DFT results

r2SCAN+rVV10 predicts that a Br atom (in a molecule with no bond to the surface; bonded to 3 F) of intact adsorbed BrF3 on hydroxylated α-cristobalite SiO2(101) (single silanols, 4.9 OH/nm²) (coverage 0.61 per nm²) has a shortest bond length Br-F of 1.76 Å, a longest bond length Br-F of 1.95 Å and a height above the adsorbate-free surface's top heavy atom of 1.2 Å.